{"formula": "cobalt on the Sc sublattice at the Σ5 (210)[001] symmetric tilt grain boundary in L1₂-ordered Al₃Sc", "case": "boundary loaded with 0.89 solute atoms per nm²", "xc": "DFT (PBEsol)", "remark": "not checked against measurements", "E_seg (best site, relative to the matching site in bulk Al₃Sc, negative if bound) [eV]": -1.03}
{"formula": "In-Ga-Zn oxide (amorphous, 1:4:1 metal atomic ratio)", "case": "Ga atom (bonded to 6 O; to 4 O without the defect; 3.95 Å from the defect) at interstitial H (charge -1; as H on metal; nearest metals In at 1.9 Å, In at 2.0 Å, Zn at 2.8 Å, In at 2.9 Å and Ga at 3.2 Å)", "xc": "DFT (r2SCAN)", "remark": "such values missed their lab check; a learned potential made the glass; usually not the lowest form at this charge", "gallium-71 quadrupolar coupling C_Q [MHz]": 25.9, "asymmetry parameter η of the electric field gradient tensor": 0.35}
{"formula": "HfCl₄ adsorbed on TiN(111) terminated by a complete F layer on the sites of the next N layer", "case": "coverage 1.08 per nm², reacted: split into HfFCl3 (with F from the surface, unbound) and Cl (on Ti), 1 Hf-Cl bond opened", "xc": "r2SCAN+rVV10", "remark": "not checked against measurements; an idealized termination; other products may be lower", "energy of reactive adsorption from the gas phase, negative for exothermic adsorption [eV]": -0.75}
{"formula": "α-aluminum oxide", "sg": "R3̄c, no. 167", "case": "Mn_Al, charge state -1, 5 unpaired electrons, free-carrier scattering neglected, defect concentration 1 × 10²⁰ cm⁻³", "xc": "r2SCAN + T-matrix and Boltzmann transport", "remark": "this method missed its lab check on dopants that give free carriers; leaves out scattering by the defect's spin or reorientation", "mean rate of pure mass-difference scattering of phonons by defects at 2 THz [ns⁻¹]": 0.083, "mean rate of pure mass-difference scattering of phonons by defects at 3 THz [ns⁻¹]": 0.51, "mean rate of pure mass-difference scattering of phonons by defects at 4 THz [ns⁻¹]": 2.2, "mean rate of pure mass-difference scattering of phonons by defects at 6 THz [ns⁻¹]": 36, "mean rate of pure mass-difference scattering of phonons by defects at 8 THz [ns⁻¹]": 71, "mean rate of pure mass-difference scattering of phonons by defects at 12 THz [ns⁻¹]": 33}
{"formula": "bare Ru(0001)", "case": "one impact of a neutral 15 eV Ar atom, incident along the normal, aimed at a point 0.1 Å from the highest Ru atom, on a line that passes 0.10 Å from Ru at the top and 1.48 Å from Ru 2.0 Å below the top, slab at 0 K, depths below the host's highest atom, negative above it", "xc": "r2SCAN molecular dynamics", "remark": "one trajectory, not a mean", "projectile–nearest-atom separation at 68.9 fs [angstrom]": 3.71, "projectile–nearest-atom separation at 82.5 fs [angstrom]": 4.19}
{"formula": "a-InGaZnO₄ at a low density of 5.24 g/cm³", "case": "17 O atoms (those within 4 Å of the defect) at an O vacancy holding two H (charge 0; as two H on metals; the missing O was bonded to 2 In and 2 Zn; nearest metals Zn at 2.1 Å, In at 2.2 Å, Zn at 2.6 Å, In at 3.2 Å and Ga at 3.4 Å)", "xc": "DFT (r2SCAN)", "remark": "not checked against measurements; a learned potential made the glass; includes a lasting rearrangement of the glass", "initial-state contribution to the mean oxygen 1s binding-energy shift from the same atoms in the absence of the defect [eV]": 0.00}
{"formula": "amorphous gallium-zinc oxide (1:1 Ga:Zn)", "case": "O atom (bonded to 2 Ga and 1 Zn; 2.71 Å from the defect) at interstitial H (charge +1; as a hydroxyl; nearest metals Zn at 2.3 Å, Zn at 2.4 Å, Zn at 2.5 Å, Zn at 2.8 Å and Zn at 3.2 Å)", "xc": "LAK on r2SCAN geometries", "remark": "such values missed their lab check; a learned potential made the glass", "¹⁷O QCC (C_Q) [MHz]": 5.02}
{"formula": "product complex of the gas-phase reaction MoF6 + Si(OH)(NH2)3 → Mo(OSi(NH2)3)F5 + HF", "case": "singlet; second reactant: a molecular model of a silanol on nitride; surface modeled: silicon nitride", "xc": "ωB97X-D3(BJ)", "scissile Mo–F bond distance [angstrom]": 5.32, "Mo-F Mayer bond order (bond broken by the reaction)": 0.00, "scissile H–O bond distance [angstrom]": 3.34, "H-O Mayer bond order (bond broken by the reaction)": 0.00, "Mo-O bond distance (bond that forms during the reaction) [angstrom]": 1.78, "Mo-O Mayer bond order (bond formed by the reaction)": 1.17}
{"formula": "B3-type AlN with Gd at 4.17% cation-site occupancy", "case": "zero stress, one Al₄₆Gd₂N₄₈ special quasirandom structure (SQS)", "xc": "DFT (r2SCAN)", "remark": "not checked against measurements", "a-axis lattice parameter [angstrom]": 4.410}
{"formula": "AlF₂I(a) → AlFI(a) + F(a) on IrAl(110)-Al/Ir", "xc": "r2SCAN+rVV10//rev-vdW-DF2", "remark": "this method puts whole depositions too far uphill; a pose with a barely broken bond is lower", "surface reaction energy ΔE, each adsorbate in its own cell [eV]": 1.09}
{"formula": "C at the Σ5 (210)[001] symmetric tilt grain boundary in fcc Cu", "case": "interstitial, 1.17 solute atoms per nm²", "xc": "r2SCAN + Landauer transport", "remark": "this method missed its lab check on pure metals' clean boundaries", "solute-induced increase in specific grain boundary resistance [fΩ m²]": 0.081, "ASR (area-specific resistance) [fΩ m²]": 0.223, "⟨R⟩, average electron reflection probability [%]": 20.6, "Landauer–Büttiker conductance per unit area [×10¹⁵ S/m²]": 0.9198}
{"formula": "interstitial H in amorphous In-Ga oxide (In:Ga = 1:5)", "xc": "r2SCAN + transition-state theory", "remark": "a learned potential made the glass; the activation energy is too high, to judge by measurements", "standard deviation among samples of the activation energy of the defect diffusivity D, charge +1, 100 to 400 °C [eV]": 0.18}